Task: estimate the SevenNet-l3i5 (machine-learned potential) result for rhombohedral FePtF6 (R-3, #148).
Answer: lowest optical-branch frequency at the BZ center (negative for an imaginary mode) 85.89 1/cm

Q: What does PBEsol give for tetragonal ScPt6Ag (P4/mmm, #123)?
A: The lowest optical-branch frequency at the BZ center (negative for an imaginary mode) is 80.54 1/cm.

Q: What does EAM (force field) give for tetragonal Ta5MoCo4 (P4/mmm, #123)?
A: The lowest optical-branch frequency at the BZ center (negative for an imaginary mode) is 51.80 1/cm.

Task: estimate the SevenNet-0 (machine-learned potential) result for tetragonal BaAgAsS4 (I-4, #82).
Answer: lowest optical-branch frequency at the BZ center (negative for an imaginary mode) 14.81 1/cm

Q: What does PET-OMAD-S (machine-learned potential) give for monoclinic Ga8B4AsPSb10 (Cm, #8)?
A: The lowest optical-branch frequency at the BZ center (negative for an imaginary mode) is 29.12 1/cm.

Q: What does PBEsol give for PbCd2SSe2 (Cm)?
A: The lowest optical-branch frequency at the BZ center (negative for an imaginary mode) is 23.04 1/cm, the mean electronic dielectric constant ε∞ is 7.331 and the n∞ (orientational average) is 2.708.

Task: estimate the LDA result for tetragonal PtPd2Cu (P4/mmm, #123).
Answer: lowest optical-branch frequency at the BZ center (negative for an imaginary mode) 141.2 1/cm

Task: estimate the PBEsol result for orthorhombic Fe7Pd (Pmmm, #47).
Answer: lowest optical-branch frequency at the BZ center (negative for an imaginary mode) 87.17 1/cm

Q: What does PBEsol give for tetragonal FePt3Cu2 (P4/mmm, #123)?
A: The lowest optical-branch frequency at the BZ center (negative for an imaginary mode) is 90.30 1/cm.

Q: What does PET-OMAD-S (machine-learned potential) give for rhombohedral Be2Zn5S7 (R3m, #160)?
A: The lowest optical-branch frequency at the BZ center (negative for an imaginary mode) is 40.47 1/cm.

Task: estimate the PBEsol result for tetragonal CrFe2Rh (I4/mmm, #139) (remark: doubtful).
Answer: lowest optical-branch frequency at the BZ center (negative for an imaginary mode) 176.2 1/cm

Q: What does PBEsol give for BaPtTeS6 (P312)?
A: The lowest optical-branch frequency at the BZ center (negative for an imaginary mode) is 57.08 1/cm.

Task: estimate the PET-OMat-S (machine-learned potential) result for Sc2GeTe (I-42d).
Answer: lowest optical-branch frequency at the BZ center (negative for an imaginary mode) 33.83 1/cm

Task: estimate the SevenNet-l3i5 (machine-learned potential) result for orthorhombic HfTi2N (Cmmm, #65).
Answer: lowest optical-branch frequency at the BZ center (negative for an imaginary mode) 95.05 1/cm

Task: estimate the PET-MAD-S 1.6 (machine-learned potential) result for rhombohedral Na2Hg2CaBi2 (R-3m, #166).
Answer: lowest optical-branch frequency at the BZ center (negative for an imaginary mode) 29.95 1/cm

Q: What does PET-OMat-S (machine-learned potential) give for hexagonal Ba5Al6 (P-6m2, #187)?
A: The lowest optical-branch frequency at the BZ center (negative for an imaginary mode) is 41.94 1/cm.